Simulation summary

r²SCAN run on sodium bismuth titanate (NaBiTi2O6) (P1, No. 1) finished: density = 5.98 g/cm³, energy above competing phases = 12 meV/atom, cohesive energy = 5.62 eV/atom [observed: Na0.5Bi0.5TiO3 (alloy, rhombohedral perovskite, R3c): density = 6.01 g/cm³ (ceramic, X-ray density, powder XRD Rietveld)]
r²SCAN run on Cs2SiCl6 (Fm-3m, No. 225) finished: density = 3.10 g/cm³, energy above competing phases = -5 meV/atom, cohesive energy = 3.34 eV/atom
r²SCAN run on PtZn2 (P4/mmm, No. 123) finished: density = 10.43 g/cm³, energy above competing phases = 16 meV/atom, cohesive energy = 3.37 eV/atom, states at Fermi level = 0.24 per eV per atom
r²SCAN run on lithium borohydride (LiBH4) (P42/nmc, No. 137) finished: density = 0.78 g/cm³, energy above competing phases = 31 meV/atom, cohesive energy = 3.19 eV/atom [observed: LiBH4 (phase not stated): density = 0.66 g/cm³ (298 K, orthorhombic)]
rev-vdW-DF2 run on TaTeS (R3m) finished: density = 8.25 g/cm³, energy above competing phases = 78 meV/atom, states at Fermi level = 1.22 per eV per atom
GGA-PBEsol run on MgHf2Mo (Fm-3m, No. 225) finished: density = 10.51 g/cm³, states at Fermi level = 1.04 per eV per atom
r²SCAN run on Mg2Zn3Si4P9 (C2, No. 5) finished: density = 2.96 g/cm³, cohesive energy = 3.56 eV/atom, states at Fermi level = 0.198 per eV per atom
r2SCAN+rVV10 run on Gd2SnS5 (Pbam) finished: density = 5.88 g/cm³, energy above competing phases = -11 meV/atom, cohesive energy = 5.13 eV/atom [observed: density = 5.907 g/cm³ (orthorhombic, from X-ray cell)]
r²SCAN run on Sc3CdO (Pm-3m, No. 221) finished: density = 5.04 g/cm³, energy above competing phases = -67 meV/atom, cohesive energy = 4.72 eV/atom, states at Fermi level = 0.45 per eV per atom
r2SCAN+rVV10 run on silver cadmium iodide (Ag2CdI4) (I-4, No. 82) finished: density = 5.45 g/cm³, energy above competing phases = 18 meV/atom, cohesive energy = 2.37 eV/atom
r2SCAN+rVV10 run on Tl2GeF6 (Fm-3m) finished: density = 6.66 g/cm³, energy above competing phases = 14 meV/atom, cohesive energy = 4.04 eV/atom
r2SCAN+rVV10 run on CaThAs2 (R-3m) finished: density = 6.43 g/cm³, energy above competing phases = -54 meV/atom, cohesive energy = 5.27 eV/atom
r2SCAN+rVV10 run on NiSnSe (Pca21, No. 29) finished: density = 7.75 g/cm³, cohesive energy = 4.08 eV/atom, states at Fermi level = 0.123 per eV per atom
r2SCAN+rVV10 run on Ba2As3P4Br (P21/m, No. 11) finished: density = 4.30 g/cm³, energy above competing phases = 31 meV/atom, cohesive energy = 3.81 eV/atom
r2SCAN+rVV10 run on Re2Cu8Al5 (P-3m1) finished: density = 8.81 g/cm³, energy above competing phases = 101 meV/atom, cohesive energy = 4.66 eV/atom, states at Fermi level = 0.30 per eV per atom
r2SCAN+rVV10 run on K2GeO2 (P212121, No. 19) finished: density = 3.21 g/cm³, energy above competing phases = 49 meV/atom, cohesive energy = 3.95 eV/atom
GGA-PBE run on TiMo2C (I4/mmm, No. 139) finished: density = 7.67 g/cm³, energy above competing phases = 60 meV/atom, cohesive energy = 6.80 eV/atom, states at Fermi level = 0.32 per eV per atom
r²SCAN run on Li3RhH4 (Pmmm, No. 47) finished: density = 3.38 g/cm³, cohesive energy = 2.85 eV/atom, states at Fermi level = 0.107 per eV per atom
optB86b-vdW run on KPd2Se3 (R-3m, No. 166) finished: density = 5.44 g/cm³, energy above competing phases = 8 meV/atom
r²SCAN run on scheelite-type samarium vanadate finished: density = 5.91 g/cm³, energy above competing phases = 21 meV/atom
r²SCAN run on Li4Ni3Zn3 (P4/mmm, No. 123) finished: density = 4.99 g/cm³, cohesive energy = 2.56 eV/atom, states at Fermi level = 0.346 per eV per atom
r2SCAN+rVV10 run on BiAuO2 (R-3m, No. 166) finished: density = 10.00 g/cm³, energy above competing phases = 173 meV/atom, cohesive energy = 3.76 eV/atom
r2SCAN+rVV10 run on calcium thiocyanate (Ca(SCN)2) (Immm, No. 71) finished: density = 2.01 g/cm³, energy above competing phases = 253 meV/atom, cohesive energy = 5.24 eV/atom
GGA-PBEsol run on CoPtBe2 (Fm-3m, No. 225) finished: density = 11.54 g/cm³, states at Fermi level = 0.29 per eV per atom
rev-vdW-DF2 run on CsIBr2 (R-3m) finished: density = 4.50 g/cm³, energy above competing phases = -40 meV/atom [observed: CsIBr2 (orthorhombic, Pnma): density = 4.2 g/cm³]
r2SCAN+rVV10 run on Cs2Rb3AgSb2 (R-3m, No. 166) finished: density = 4.34 g/cm³, energy above competing phases = 5 meV/atom, cohesive energy = 2.13 eV/atom
r2SCAN+rVV10 run on Mg4Rh2ZnSn (P-4m2) finished: density = 6.16 g/cm³, cohesive energy = 3.32 eV/atom, states at Fermi level = 0.396 per eV per atom
r²SCAN run on BiHg2F5 (P21/m, No. 11) finished: density = 8.32 g/cm³, cohesive energy = 2.86 eV/atom
r²SCAN run on α-potassium borohydride (F-43m, No. 216) finished: density = 1.23 g/cm³, energy above competing phases = 6 meV/atom, cohesive energy = 3.18 eV/atom [observed: density = 1.178 g/cm³ (cubic)]
r²SCAN run on Ag44O15 (P-42m, No. 111) finished: density = 7.98 g/cm³, energy above competing phases = 31 meV/atom, cohesive energy = 2.96 eV/atom, states at Fermi level = 0.06 per eV per atom
r2SCAN+rVV10 run on CuTeSeCl (P21/c, No. 14) finished: density = 5.08 g/cm³, energy above competing phases = -23 meV/atom, cohesive energy = 3.06 eV/atom
r²SCAN run on LiSb3O4Br2 (Amm2) finished: density = 5.61 g/cm³, cohesive energy = 3.69 eV/atom